Simulation summary

Calculations on a neutral sulfur vacancy (site 1 of 3) in Ho3CuSiS7 (P6_3) (cell size N_atoms = 24) with PBEsol yield a mean outward relaxation of the nearest neighbours around the defect of -0.153 Å and a maximum change in position of a host atom of 0.153 Å. With r²SCAN, we obtain for a neutral magnesium vacancy (site 3 of 3) in Mg3InAlO6 (R3m) (cell size N_atoms = 33) a mean outward relaxation of the nearest neighbours around the defect of 0.202 Å and a maximum change in position of a host atom of 0.312 Å. Calculations on a neutral zinc vacancy in Hf5ZnSb3 (P6_3/mcm) (cell size N_atoms = 36) with r²SCAN yield a mean outward relaxation of the nearest neighbours around the defect of -0.036 Å and a maximum change in position of a host atom of 0.061 Å. Calculations on a neutral molybdenum vacancy (site 2 of 3) in MoTe2 (P-6m2) (cell size N_atoms = 48) with r²SCAN+rVV10 yield a mean outward relaxation of the nearest neighbours around the defect of -0.070 Å and a maximum change in position of a host atom of 0.099 Å. Calculations on a neutral cadmium vacancy (site 2 of 5) in MgCd5SeTe5 (Pm) (cell size N_atoms = 24) with PBEsol yield a mean outward relaxation of the nearest neighbours around the defect of -0.254 Å and a maximum change in position of a host atom of 0.332 Å. Calculations on a neutral iodine vacancy (next to 2 Mg) in Cs2MgI4 (I4/mmm) (cell size N_atoms = 35) with r²SCAN yield a mean outward relaxation of the nearest neighbours around the defect of 0.163 Å and a maximum change in position of a host atom of 0.329 Å. Calculations on a neutral sulfur vacancy (4-fold site) in Zr5S8 (R-3m) (cell size N_atoms = 26) with r²SCAN yield a mean outward relaxation of the nearest neighbours around the defect of 0.017 Å and a maximum change in position of a host atom of 0.084 Å. Calculations on neutral hafnium on the vanadium site in Hf2VPtN (P4/mmm) (cell size N_atoms = 30) with r²SCAN yield a mean outward relaxation of the nearest neighbours around the defect of 0.112 Å and a maximum change in position of a host atom of 0.112 Å. With HSE06, we obtain for a neutral oxygen vacancy (site 2 of 7) in CaCrP2O7 (P-1) (cell size N_atoms = 44) (remark: not the ground state) a mean outward relaxation of the nearest neighbours around the defect of -0.205 Å and a maximum change in position of a host atom of 0.215 Å. With r²SCAN+D3(BJ), we obtain for a neutral Hf vacancy in HfZr2SnSe8 (P-3m1) (48-atom cell) (remark: doubtful: the cell, or its vacuum, may be too small for this result) a mean outward relaxation of the nearest neighbours around the defect of 0.238 Å and a maximum change in position of a host atom of 1.093 Å. With r²SCAN, we obtain for a neutral Ta vacancy in Zr5TaSb2 (C2/c) (32-atom cell) a mean outward relaxation of the nearest neighbours around the defect of -0.005 Å and a maximum change in position of a host atom of 0.178 Å. Calculations on a neutral oxygen vacancy (2-fold site) in ordered Ba0.5Sr0.5Ga2O4 (P-31m) (cell size N_atoms = 42) with r²SCAN yield a mean outward relaxation of the nearest neighbours around the defect of -0.479 Å and a maximum change in position of a host atom of 0.479 Å. With r²SCAN, we obtain for a neutral zirconium vacancy in Zr2V3Ir (P6_3/mmc) (cell size N_atoms = 36) a mean outward relaxation of the nearest neighbours around the defect of -0.012 Å and a maximum change in position of a host atom of 0.130 Å. With r²SCAN, we obtain for neutral iron on the niobium site in TiNbFe4 (F-43m) (cell size N_atoms = 24) (remark: doubtful) a mean outward relaxation of the nearest neighbours around the defect of -0.032 Å and a maximum change in position of a host atom of 0.110 Å. With r²SCAN, we obtain for a neutral Ir vacancy (8-fold site) in Y5Ir4In (P4/mmm) (40-atom cell) a mean outward relaxation of the nearest neighbours around the defect of -0.008 Å and a maximum change in position of a host atom of 0.063 Å. With r²SCAN, we obtain for a neutral Mg-on-La antisite in MgLa2Zn3Al4 (P-4m2) (30-atom cell) a mean outward relaxation of the nearest neighbours around the defect of -0.011 Å and a maximum change in position of a host atom of 0.067 Å. With HSE06, we obtain for a neutral fluorine vacancy in AcGaF6 (R-3m) (cell size N_atoms = 24) a mean outward relaxation of the nearest neighbours around the defect of -0.182 Å and a maximum change in position of a host atom of 0.184 Å. Calculations on a neutral titanium vacancy in BaSrTiSe4 (P2_1/m) (cell size N_atoms = 28) with r²SCAN yield a mean outward relaxation of the nearest neighbours around the defect of -0.438 Å and a maximum change in position of a host atom of 0.799 Å. Calculations on a neutral carbon vacancy (5-fold site) in DyAl3C3 (P6_3/mmc) (cell size N_atoms = 42) with PBEsol yield a mean outward relaxation of the nearest neighbours around the defect of 0.027 Å and a maximum change in position of a host atom of 0.141 Å. With PBEsol, we obtain for a neutral nitrogen vacancy in Co2N (Pbcn) (cell size N_atoms = 24) a mean outward relaxation of the nearest neighbours around the defect of -0.030 Å and a maximum change in position of a host atom of 0.082 Å. Calculations on a neutral calcium vacancy in CaIn2O4 (Cmcm) (cell size N_atoms = 28) with r²SCAN yield a mean outward relaxation of the nearest neighbours around the defect of 0.195 Å and a maximum change in position of a host atom of 0.356 Å. Calculations on neutral iridium on the cobalt site in W2IrCo (P4/mmm) (cell size N_atoms = 32) with r²SCAN yield a mean outward relaxation of the nearest neighbours around the defect of 0.030 Å and a maximum change in position of a host atom of 0.030 Å. Calculations on a neutral vanadium vacancy in V3N2 (R-3c) (cell size N_atoms = 40) with r²SCAN yield a mean outward relaxation of the nearest neighbours around the defect of 0.012 Å and a maximum change in position of a host atom of 0.079 Å. Calculations on neutral silver on the aluminum site (next to 3 Ag and 9 Al) in Ag3Al5 (P2/m) (cell size N_atoms = 32) with r²SCAN yield a mean outward relaxation of the nearest neighbours around the defect of 0.017 Å and a maximum change in position of a host atom of 0.046 Å. With r²SCAN, we obtain for a neutral gold vacancy in Mg8AuAl2 (Immm) (cell size N_atoms = 44) a mean outward relaxation of the nearest neighbours around the defect of -0.028 Å and a maximum change in position of a host atom of 0.355 Å. With r²SCAN, we obtain for a neutral potassium vacancy in KAgSe (P4/nmm) (cell size N_atoms = 24) a mean outward relaxation of the nearest neighbours around the defect of -0.036 Å and a maximum change in position of a host atom of 0.149 Å. With PBEsol, we obtain for a neutral C vacancy in LaV2Si2C (P4/mmm) (24-atom cell) a mean outward relaxation of the nearest neighbours around the defect of 0.081 Å and a maximum change in position of a host atom of 0.081 Å. With r²SCAN, we obtain for a neutral indium vacancy in FrInO2 (I-42d) (cell size N_atoms = 32) a mean outward relaxation of the nearest neighbours around the defect of 0.192 Å and a maximum change in position of a host atom of 0.404 Å. With r²SCAN, we obtain for a neutral Ge-on-Pd antisite in SrPdRhGe2 (I-4m2) (25-atom cell) a mean outward relaxation of the nearest neighbours around the defect of 0.038 Å and a maximum change in position of a host atom of 0.072 Å. Calculations on a neutral vanadium vacancy (site 2 of 3) in ordered V3W0.5Mo0.5 (P4/mmm) (cell size N_atoms = 32) with r²SCAN yield a mean outward relaxation of the nearest neighbours around the defect of -0.046 Å and a maximum change in position of a host atom of 0.047 Å. With r²SCAN, we obtain for a neutral niobium vacancy in Nb3Ni (Pm-3n) (cell size N_atoms = 32) a mean outward relaxation of the nearest neighbours around the defect of -0.013 Å and a maximum change in position of a host atom of 0.150 Å. With r²SCAN, we obtain for a neutral yttrium vacancy (site 2 of 4) in Y8C4Bi (C2/m) (cell size N_atoms = 26) a mean outward relaxation of the nearest neighbours around the defect of 0.260 Å and a maximum change in position of a host atom of 0.292 Å.